Computed values

With DFT (r2SCAN), we obtain for monoclinic LaPd2Sn2 (P21/m) a reflectance at 450 nm of 31 %, a reflectance at 550 nm of 53 %, a reflectance at 633 nm of 57 % and a reflectance at 650 nm of 57 %.

With r2SCAN shifted to the HSE06 gap, we obtain for tetragonal AcBiV2O8 (I-4m2) a direct absorption onset at α = 1 μm⁻¹ of 4.80 eV, a theoretical absorption onset relative to the band gap of 0.22 eV, a direct absorption onset at α = 10 μm⁻¹ of 4.83 eV, an α_dir(589 nm) of 0.00 per μm and a maximum theoretical PV efficiency for a 0.5-micrometer-thick absorber (direct absorption only) of 0.0 %.

Calculations on rhombohedral Sr2SbI (R-3m) with r2SCAN+rVV10 yield a volume of 39 Å3/atom.

Calculations on Mg4In3Bi (Pmma) with DFT (r2SCAN) (remark: metallic, and in good metals electrons carry most of the heat) yield a Pugh's ductility index (B/G) of 5.11, a longitudinal sound velocity of 3.16 km/s, a sound velocity v_T (shear mode) of 1.25 km/s, an average speed of sound of 1.41 km/s, a Debye temp. of 146 K and a minimum lattice contribution to the thermal conductivity of 0.38 W/m-K.

Calculations on CuMn4GaSe8 (F-43m) with hybrid DFT (HSE06) yield a theoretical VBM–CBM gap of 0.0 eV.

Calculations on cubic VMnCo2 (Fm-3m) with DFT (r2SCAN) yield a volume-normalised absorption cross-section of a small spherical particle in water over 400–700 nm of 7.4 μm²/μm³ and a volume-normalised absorption cross-section of a small spherical particle in water over 700–1350 nm of 2.7 μm²/μm³.

Calculations on Ni3V2O8 (Cmce) with r2SCAN+U yield a nickel 3d occupation number per atom of 8.2, a barycentre of the filled part of the Ni 3d band referenced to the valence band edge E_v of -2.59 eV, a vanadium 3d occupation number per atom of 2.9, a barycentre of the filled part of the V 3d band referenced to the valence band edge E_v of -3.55 eV, an oxygen 2p occupation number per atom of 4.9 and a barycentre of the filled part of the O 2p band referenced to the valence band edge E_v of -2.95 eV.

Calculations on orthorhombic CrCoB3 (Cmcm) with DFT (r2SCAN) yield a net magnetic moment μ of 0.0 μ_B/atom.

With DFT (r2SCAN), we obtain for La6PtAu2N (P21/c) a volume of 28 Å3/atom.

Calculations on monoclinic BaNbS4 (C2/c) with r2SCAN+rVV10 yield a d_NN(S–S) of 2.07 Å, a closest Nb–S contact distance of 2.37 Å and a closest Ba–S contact distance of 3.18 Å.

With r2SCAN+rVV10, we obtain for triclinic C24H30Fe4O14 (P-1) a volume of 9 Å3/atom.

With DFT (r2SCAN), we obtain for hexagonal Ba3Rh(CN)3 (P63/m) an electric field gradient V_zz at Ba of 10.5 ×10²¹ V/m², a Ba quadrupolar asymmetry parameter η_Q of 0.44, an absolute value of eQV_zz/h at the barium nucleus of 59.9 MHz, a highest ν_NQR(Ba) of 30.9 MHz, an electric field gradient V_zz at Rh of 9.01 ×10²¹ V/m² and a Rh quadrupolar asymmetry parameter η_Q of 0.00.